[PBEsol] CoIrPt4Al8 (C2/m), -1.6% biaxial strain parallel to (010): electronic density of states near the Fermi level (within about 0.4 eV) = 0.195 states/eV per atom, strain energy per atom = 7.991 meV/atom, mean in-plane normal stress in the tension-positive convention = -5.577 GPa
[HSE06] Sc6Co3AsP2 (C2), pressure: 10 GPa: electronic density of states near the Fermi level (within about 0.4 eV) = 0.347 states/eV per atom
[HSE06] MgCr5Se8 (F-43m): electronic density of states near the Fermi level (within about 0.4 eV) = 0.219 states/eV per atom, degree of spin polarisation around EF = 99.94 %, largest atomic spin magnetic moment = 3.700 Bohr magnetons
[PBEsol+SOC] Pd5Cu3 (P63/mcm): electronic density of states near the Fermi level (within about 0.4 eV) = 1.175 states/eV per atom
[PBEsol] Fe5Pt6Pd (Cmmm), spins ferromagnetic: electronic density of states near the Fermi level (within about 0.4 eV) = 0.866 states/eV per atom, degree of spin polarisation around EF = -30.71 %, largest atomic spin magnetic moment = 2.986 Bohr magnetons
[PBEsol] HfTiPd2Ni2Al2 (Pmn21), +2% biaxial strain parallel to (001): electronic density of states near the Fermi level (within about 0.4 eV) = 0.695 states/eV per atom, strain energy per atom = 5.480 meV/atom, mean in-plane normal stress in the tension-positive convention = 3.500 GPa
[BEEF-vdW] VAg8 (I4/mmm), moments aligned ferromagnetically: electronic density of states near the Fermi level (within about 0.4 eV) = 0.616 states/eV per atom, degree of spin polarisation around EF = 48.08 %, largest atomic spin magnetic moment = 2.801 Bohr magnetons
[r²SCAN] La2Rh4Si4ON (P4/mmm): electronic density of states near the Fermi level (within about 0.4 eV) = 0.367 states/eV per atom
[LDA] Ba3NbFe2S9 (P-3m1): electronic density of states near the Fermi level (within about 0.4 eV) = 0.677 states/eV per atom, degree of spin polarisation around EF = -37.02 %, largest atomic spin magnetic moment = 2.748 Bohr magnetons
[r²SCAN] TaNbWMo (Imm2): electronic density of states near the Fermi level (within about 0.4 eV) = 0.726 states/eV per atom, ΔE vs. P4mm order = 0.878 meV/atom
[r²SCAN] IrAuCd2In2 (P4/mmm): electronic density of states near the Fermi level (within about 0.4 eV) = 0.433 states/eV per atom
[r²SCAN] LiMg3Hf4Co6 (Pm) (remark: doubtful: the average over energy may be far from the value at the Fermi level itself, and can even change the other way): electronic density of states near the Fermi level (within about 0.4 eV) = 0.768 states/eV per atom
[AM05] HfCr2AlC2 (P63/mmc): electronic density of states near the Fermi level (within about 0.4 eV) = 0.664 states/eV per atom, degree of spin polarisation around EF = 30.95 %, largest atomic spin magnetic moment = 1.446 Bohr magnetons
[r²SCAN] Co8Fe4SnSi3 (Pm-3m): electronic density of states near the Fermi level (within about 0.4 eV) = 0.356 states/eV per atom, degree of spin polarisation around EF = -16.84 %, largest atomic spin magnetic moment = 3.137 Bohr magnetons
[AM05] InAl5NSb5 (P3m1): electronic density of states near the Fermi level (within about 0.4 eV) = 0.126 states/eV per atom
[HSE06] Y2Pt (Pnma), +2% biaxial strain parallel to (100): electronic density of states near the Fermi level (within about 0.4 eV) = 0.725 states/eV per atom